DFT results

According to B3LYP-D4/C-PCM with no outer waters, aqueous [Ni(C10H12N2O8)(OH)]³⁻ (octahedral, triplet, ligand bound by 2 amine N and 3 carboxyl O; ligand, in any protonation state: ethylenediaminetetraacetate) has a shortest nickel–carboxyl oxygen bond length of 2.079 Å, a longest bond distance between Ni and a carboxyl O of the ligand of 2.144 Å, a shortest interatomic distance from Ni to the ligand's amine N of 2.140 Å, a longest Ni–amine N bond length of 2.213 Å and a Ni–OOH distance of 2.016 Å.